When a neutral Mg vacancy (next to 10 Mg and 2 Pd) in Mg5Pd (P31m) (72-atom cell) is calculated with r2SCAN meta-GGA, the density of states within about 0.4 eV of the Fermi level is 0.378 states/eV per atom.